DFT results

[HSE06 on r2SCAN geometries] amorphous In-Ga-Zn oxide (In:Ga:Zn = 3:1:1), O atom (bonded to 4 In at 2.08 to 2.36 Å), defect-free, quenched sample 7 (remark: such values missed their lab check; a learned potential made the glass): ¹⁷O C_Q = -2.16 MHz
[B2GP-PLYP-D3(BJ)//ωB97X-D3(BJ)] gaseous Mo(NCMe)2, name: bis(acetonitrile)molybdenum (remark: not checked against measurements): vertical ionization potential = 7.46 eV, adiabatic IE with rearrangement upon ionization = 5.31 eV, VEA = 0.88 eV
[PBEsol on rescaled r2SCAN geometries] tetragonal moly disilicide (I4/mmm, #139), suspended (110)-oriented film, 2.94 nm in thickness,, 13 atomic layers, with 5.6 O atoms/nm² adsorbed in an ordered layer on the top face (remark: not checked against measurements): [E(slab + n O) − E(slab) − (n/2) E(O2)]/n without ZPE = -3.25 eV
[r2SCAN] rutile titanium(IV) oxide (P4_2/mnm, #136), Cu(Ti) defect (remark: this charge state isn't settled): QTAIM charge of the Cu atom with the defect in the +1 charge state = 1.49 e
[HSE06] V_Ga-H complex near the interface of Al2SiO5 on GaN(0001), 3.5 Å into the GaN from interface 1, the Ga face, (0001), of GaN against Al2SiO5 (remark: one site in one model; a metastable level; the defect moves or rebonds away from this site; includes a wider rearrangement of the stack; a broken-symmetry spin state; this method missed its lab check): E(+2/+1) − E_V, with E_V of GaN = 2.93 eV
[transition-state theory on RPBE//r2SCAN+rVV10] hydroxylated In2O3 (bixbyite) (111), 3.4 bridging OH/nm^2, reaction O-H* + InMe2(OiPr) → O-InMe(OiPr)* + CH4 (first ligand exchange), 1.78 nm² cell (remark: r2SCAN+rVV10 missed its lab check on barriers): common logarithm of the rate constant in s⁻¹ for the adsorbed reactant to cross the barrier at 100 °C = -2.3, common logarithm of the rate constant in s⁻¹ for the adsorbed reactant to cross the barrier at 200 °C = 1.0, common logarithm of the rate constant in s⁻¹ for the adsorbed reactant to cross the barrier at 300 °C = 3.2, common logarithm of the rate constant in s⁻¹ for the adsorbed reactant to cross the barrier at 400 °C = 4.7
[ωB97M-V//ωB97X-D3(BJ)] the reactant complex of the gas-phase ligand exchange PtH2(CH3)Cp + BH3 → PtH3Cp + BH2CH3, singlet (remark: not checked against measurements): enthalpy change from the free reactants at 298 K = -34.9 kJ mol⁻¹
[LAK on r2SCAN geometries] amorphous ternary oxide containing indium and gallium in a mole ratio of 1 to 1, O atom (bonded to 1 In and 2 Ga; 3.84 Å from the defect) at an O vacancy holding one H (charge -1; as H on metal; the missing O was bonded to 2 In and 1 Ga; nearest metals Ga at 1.9 Å, In at 2.3 Å, In at 2.5 Å, In at 3.6 Å and Ga at 3.7 Å) (remark: such values missed their lab check; a learned potential made the glass; it may ionize in a larger cell; metals trap two of the electrons, and in HSE06 such forms are almost never as stable as charge +1): ¹⁷O C_Q = 4.18 MHz
[r2SCAN+rVV10] Hf-doped SrZrO3 perovskite (6 Hf replacing Zr per 8 f.u.), one quasi-random cell, stress-free (remark: not checked against measurements): energy measured from the phase-separated perovskites 0.25 SrZrO3 + 0.75 SrHfO3 = 1.3 meV per formula unit
[r2SCAN on HSE06 geometries] corundum (aluminum(III) oxide), Pt(Al) defect, charge -2, spin 1/2, about C1 symmetry, nucleus: Pt with 3 O at 2.01 to 2.12 Å, part of the defect and with the most spin (remark: transition-metal guests' couplings missed their lab check; this charge is never the stable one; the orbital term is left out, and may be large; in a test radical the isotropic part was over 25% off the all-electron value): ¹⁹⁵Pt dipolar hyperfine constant A_dip (A_∥ = A_iso + 2A_dip) = -253 MHz
[optB88-vdW//rev-vdW-DF2] adsorbed Al(CH3)Cl2 on Rh(100) (remark: the same calculation in rev-vdW-DF2 missed its lab check on binding energies; some starts fell apart, so it may be short-lived): adsorption free energy in the harmonic approximation at 200 °C and 10 Pa = -1.01 eV, adsorption free energy in the harmonic approximation at 300 °C and 10 Pa = -0.75 eV, adsorption free energy in the harmonic approximation at 400 °C and 10 Pa = -0.49 eV
[transition-state theory with Eckart tunneling on PW6B95-D3(BJ)//ωB97X-D3(BJ)] NbF3I2 + HI → NbF2I3 + HF (gas-phase protonolysis) (remark: the same calculation in ωB97M-V missed its lab check on rates): log10(k_∞/cm³ molecule⁻¹ s⁻¹) at 100 °C = -18.8, log10(k_∞/cm³ molecule⁻¹ s⁻¹) at 200 °C = -17.8, log10(k_∞/cm³ molecule⁻¹ s⁻¹) at 300 °C = -17.1, log10(k_∞/cm³ molecule⁻¹ s⁻¹) at 400 °C = -16.6